Simulation summary

Pd5CuAg4 (P4/mmm) / r²SCAN / formation energy from the elements: -0.1 eV atom⁻¹
Sr2Ag4Si3 (I-4m2) / r²SCAN / formation energy from the elements: -0.3 eV atom⁻¹
CaIn3 (Pm-3m) / PET-MAD-S 1.6 (machine-learned potential) / formation energy from the elements: -0.4 eV atom⁻¹
1T-titanium ditelluride / LDA / formation energy from the elements: -0.7 eV atom⁻¹ [experiment: formation enthalpy = -50.9 kcal/mol]
TiMo2NiSi4 (Pm) / r²SCAN (remark: doubtful: it relaxed to a cell whose proportions differ from the given one's by over 8%) / formation energy from the elements: -0.3 eV atom⁻¹
BaBiBS4 (C2/m) / r²SCAN / formation energy from the elements: -1.1 eV atom⁻¹
Pb3SiC (Ima2) / TPSS (remark: doubtful: it includes the strain energy of another functional's geometry) / formation energy from the elements: 0.5 eV atom⁻¹
SrOsF6 (R-3) / HSE / formation energy from the elements: -2.7 eV atom⁻¹
Ni4CuSn2Sb (I4/mmm) / r²SCAN+rVV10 / formation energy from the elements: 0.3 eV atom⁻¹
ZrMoSe4 (Cm) / r²SCAN+D3(BJ) / formation energy from the elements: -1.0 eV atom⁻¹
V2WGe2 (P4/mbm) / r²SCAN / formation energy from the elements: -0.1 eV atom⁻¹
La5Cd2Sn (I4/mcm) / r²SCAN / formation energy from the elements: -0.4 eV atom⁻¹
TiMn2Cd (P4/mmm) / WC (remark: doubtful) / formation energy from the elements: 0.1 eV atom⁻¹
RbNaPb2Sb2 (P3m1) / r²SCAN+SOC / formation energy from the elements: -0.4 eV atom⁻¹
Ir4SiGe (Pmn21) / SevenNet-0 (machine-learned potential) (remark: doubtful: it relaxed to a cell whose proportions differ from the given one's by over 8%) / formation energy from the elements: -0.3 eV atom⁻¹
Sr2Au2CoO2Se2 (I4/mmm) / r²SCAN-L (remark: doubtful: it includes the strain energy of another functional's geometry) / formation energy from the elements: -1.3 eV atom⁻¹
Zr4PtCu (I422) / BEEF-vdW / formation energy from the elements: -0.4 eV atom⁻¹
CuIn6Sb2 (P-62m) / SG4 / formation energy from the elements: 0.0 eV atom⁻¹
Zr2FeNi9 (P4/mmm) / HSE / formation energy from the elements: -0.3 eV atom⁻¹
Al4NPSb2 (R3m) / PET-MAD-S 1.6 (machine-learned potential) / formation energy from the elements: -0.2 eV atom⁻¹
Ca8Te3SeF8 (C2/m) / mBEEF (remark: doubtful: it includes the strain energy of another functional's geometry) / formation energy from the elements: -3.2 eV atom⁻¹
SrBi2NbO6 (R3) / HSE (remark: doubtful: it includes the strain energy of another functional's geometry) / formation energy from the elements: -1.9 eV atom⁻¹
TaCo (P4/nmm) / HSE (remark: doubtful: it includes the strain energy of another functional's geometry) / formation energy from the elements: -0.2 eV atom⁻¹
Pb2GeF8 (C2/m) / r²SCAN / formation energy from the elements: -2.7 eV atom⁻¹